compound  symmetry  case  theory  remark  result
Si  -  interstitial H atom adjacent to a substitutional Pd impurity, net spin 0 μB at charge +1 and 1 μB at charge 0  DD-r2SCAN  -  charge-state transition level (+1/0) referenced to the VBM 0.41 eV; charge-state transition level (+1/0) under the CBM 0.73 eV
an extra Mg atom in amorphous MgAl2O4  -  mean over cells' lowest sites  DD-PBE0 on r2SCAN geometries  not checked against measurements; a learned potential made the glass; a charge between them is left out, as it didn't stay on the guest  charge-state transition level (+2/0) referenced to the VBM 5.50 eV
adatom of O on free-standing puckered monolayer GeSe  -  -  r2SCAN+rVV10  the same atoms are lower as another defect; one charge is never the lowest in HSE06 (negative U); such values missed their lab check  charge-state transition level (0/-1) referenced to the VBM 1.20 eV; charge-state transition level (0/-1) under the CBM 0.41 eV; (0/-1) charge transition level relative to the vacuum level -3.79 eV
bixbyite In2O3  Ia-3  Mo on In's site, on the In site with 6 O neighbours at a mean 2.19 Å, net spin 0 μB at charge +3 and 1 μB at charge +2  HSE06  -  charge-state transition level (+3/+2) referenced to the VBM 1.61 eV; charge-state transition level (+3/+2) under the CBM 1.00 eV